Simulation summary

With PW91, we obtain for Ag₄BrCl₄CsIK in Pm (remark: doubtful: it includes the strain energy of another functional's geometry) an energy relative to the composition-weighted average of Cs₂Ag₄Cl₄IBr and K₂Ag₄Cl₄IBr in their Pm forms of 2.933 meV per atom.